Within DFT (r2SCAN), a (211)-oriented La1 Ni2 O6 Sr1 surface in Fm-3m, #225 is found to have a surface energy of 1.38 J/m².
Within r²SCAN+rVV10, a (101)-oriented Ag6 O8 S1 Si1 surface in I4<sub>1</sub>/amd, #141 is found to have a surface energy of 0.69 J/m².
Within DFT (r2SCAN), a (311)-oriented Ge2 Nb1 surface in Fddd, #70 is found to have a surface energy of 1.27 J/m².
a (11-20)-oriented γ-In<sub>2</sub>Se<sub>3</sub> surface was studied in r²SCAN+rVV10, where its surface energy equals 0.49 J/m².
Within DFT (r2SCAN), a (110)-oriented As8 Ga6 Si1 Zn1 surface in F-43m, #216 is found to have a surface energy of 0.68 J/m².
a (001)-oriented Ca1 Li1 Sb1 surface in Pnma, #62 was studied in DFT (r2SCAN), where its surface energy equals 0.72 J/m².
Within DFT (r2SCAN), the (201) surface of SrCaAuSb in P4/nmm is found to have a surface energy of 0.57 J/m².
a (0001)-oriented Bi1 Hf4 N2 surface in R-3m, #166 was studied in r²SCAN+rVV10, where its surface energy equals 0.20 J/m².
Within DFT (r2SCAN), a (101)-oriented Fe1 Nb2 Os1 Sb2 surface in P-4m2, #115 (spin polarization neglected) (remark: may be polar) is found to have a surface energy of 1.97 J/m².
Within DFT (r2SCAN), a (10-11)-oriented Mo1 V1 W1 surface in P3m1, #156 is found to have a surface energy of 3.61 J/m².
Within DFT (r2SCAN), a (11-21)-oriented Hf6 N2 O1 surface in P-31m, #162 is found to have a surface energy of 1.80 J/m².
a (11-1)-oriented Bi1 O4 Ta1 surface in C2/c, #15 was studied in DFT (r2SCAN), where its surface energy equals 0.70 J/m².